First-principles data

| compound | system | method | remark | E_ads (negative for stable adsorption) [eV] |
|---|---|---|---|---|
| InCl3 adsorbed on a bare NiAl(110) slab | coverage 1.08 per nm², intact | rev-vdW-DF2 | the same calculation in r2SCAN+rVV10 missed its lab check; counts from the monomer, though the vapour can be largely dimers | -2.44 |